Computed values

With PBEsol, we obtain for Al2GaInSb4 in No. 25 a formation energy of -0.10 eV per atom.

Calculations on CuTlSn2P4 in I-4 with PET-MAD-S 1.6 (machine-learned potential) yield a formation energy of -0.06 eV per atom.

Calculations on m-Ni4B3 ((100) plane strained biaxially by +3%) with RPBE yield a density of states within about 0.4 eV of the Fermi level of 0.445 states/eV per atom.

With SevenNet-0 (machine-learned potential), we obtain for ZnAlInO4 in No. 160 ((0001) plane strained biaxially by +2%) a volume of 11.9 Å³ per atom.